Computed values

crystal	symmetry	theory	unscreened plasma energy of the conduction electrons [eV]	minimum Drude plasma frequency over polarization directions [eV]	lowest plasmon energy [eV]	localised surface plasmon Q factor (−ε1/ε2) for 633 nm light	fraction of incident sunlight absorbed by an opaque specimen [%]	visible light transmittance of a 10 nm film [%]
InSc2S	No. 166	r2SCAN meta-GGA	3.75	3.07	7.13	0.12	46	29